First-principles data

## BiIn2Au8 (P-1), +1.6% (100) biaxial strain
PBEsol results
atomic volume: 20 Å3/atom

## AuCuZn4 (C2/m)
r²SCAN+SOC results
atomic volume: 14 Å3/atom